Task: estimate the r²SCAN result for the (10-10) surface of ScRuSi (P-62m) (ending in Sc over Si).
Answer: isotropic surface stress f (tensile positive) 3.0 N/m

Task: estimate the r²SCAN result for the B3 C2 Y2(001) surface (Cmmm) (terminated by half a plane of Y, with B3C2 beneath).
Answer: isotropic surface stress f (tensile positive) 2.0 N/m

Q: What does r²SCAN give for the Co1 P2 W1(10-14) surface (P63/mmc) (P-terminated, with P and W2Co2 beneath)?
A: The isotropic surface stress f (tensile positive) is 4.3 N/m.

Task: estimate the r²SCAN result for a (001) slab of zirconium monogermanide (ZrGe) (Pnma) (Zr-terminated, with Ge beneath).
Answer: isotropic surface stress f (tensile positive) 1.1 N/m

Task: estimate the r2SCAN+rVV10 result for the (001) surface of Cu2HgSnTe2S2 (C2) (ending in half a plane of Hg over Te).
Answer: isotropic surface stress f (tensile positive) 0.5 N/m

Task: estimate the r2SCAN+rVV10 result for the Sn1 Te3 Y4(101) surface (I4/mmm) (terminated by half a plane of YTe, with YTe and YSn beneath).
Answer: isotropic surface stress f (tensile positive) 0.9 N/m

Task: estimate the r2SCAN+rVV10 result for the Au1 F12 Sb2(001) surface (P-1) (F-terminated, with F and SbF beneath).
Answer: isotropic surface stress f (tensile positive) 0.0 N/m

Q: What does r²SCAN give for the α-zirconium monosilicide(100) surface (Pnma) (Zr-terminated, with Si beneath)?
A: The isotropic surface stress f (tensile positive) is 0.3 N/m.

Q: What does r²SCAN give for the perovskite CaNbO3(100) surface (terminated by 2 O, with Ca beneath)?
A: The isotropic surface stress f (tensile positive) is 0.8 N/m.

Task: estimate the r²SCAN result for the (110) surface of Heusler Ru2MnSi (Fm-3m) (ending in Ru2MnSi over Ru2MnSi).
Answer: isotropic surface stress f (tensile positive) 3.2 N/m

Q: What does r²SCAN give for a (010) slab of lithium metaarsenate (LiAsO3) (C2/c) (Li-terminated, with half a plane of O and Li beneath)?
A: The isotropic surface stress f (tensile positive) is 0.6 N/m.

Q: What does r²SCAN give for the rhombohedral LaNiO3(10-14) surface (O-terminated, with LaNiO beneath)?
A: The isotropic surface stress f (tensile positive) is 1.0 N/m.

Task: estimate the r²SCAN result for the (100) surface of YbCd (Pm-3m) (ending in half a plane of Cd over Yb).
Answer: isotropic surface stress f (tensile positive) 0.2 N/m

Q: What does r²SCAN give for the (001) surface of ThGeSe (I4/mmm) (ending in Se over Th)?
A: The isotropic surface stress f (tensile positive) is 2.3 N/m.

Task: estimate the r2SCAN+rVV10 result for a (001) slab of barium ditelluride (BaTe2) (Pnma) (Te-terminated, with Ba beneath).
Answer: isotropic surface stress f (tensile positive) -0.1 N/m

Q: What does r²SCAN give for the Co1 Fe1(110) surface (Fd-3m) (Co1 Fe1-terminated, with Co1 Fe1 beneath)?
A: The isotropic surface stress f (tensile positive) is 2.5 N/m.

Q: What does r2SCAN+rVV10 give for the Cs1 I4(001) surface (P21/c) (CsI-terminated, with I beneath)?
A: The isotropic surface stress f (tensile positive) is 0.1 N/m.

Task: estimate the r²SCAN result for a (10-10) slab of dinickel silicide (Ni2Si) (P-62m) (Ni-terminated, with Si, Ni and Ni2Si beneath).
Answer: isotropic surface stress f (tensile positive) 4.0 N/m

Q: What does r2SCAN+rVV10 give for the (110) surface of C10H12MnN2O6 (C2/c) (ending in H (out of NH2) over H (out of CH), H (out of OH), C (out of C2H), C, H, H, CH (out of C2H), O (out of OH), C (out of CH), NH (out of NH2) and CO)?
A: The isotropic surface stress f (tensile positive) is 0.1 N/m.

Task: estimate the r²SCAN result for the Al1 Au1 Pt2(100) surface (P4/mmm) (terminated by half a plane of Pt, with AuAl beneath).
Answer: isotropic surface stress f (tensile positive) 2.2 N/m

Task: estimate the r²SCAN result for the TiAl3-type TaPd3(112) surface (TaPd3-terminated, with TaPd3 beneath).
Answer: isotropic surface stress f (tensile positive) 2.4 N/m

Q: What does r²SCAN give for the B4 Co2 Mo1(001) surface (Immm) (Co-terminated, with B beneath)?
A: The isotropic surface stress f (tensile positive) is 3.6 N/m.

Task: estimate the r²SCAN result for the half-Heusler TiCoAs(100) surface (terminated by half a plane of Co, with TiAs beneath).
Answer: isotropic surface stress f (tensile positive) 2.0 N/m

Q: What does r²SCAN give for the Cr5 S8(20-1) surface (C2/m) (terminated by half a plane of Cr, with 3 S beneath)?
A: The isotropic surface stress f (tensile positive) is 0.2 N/m.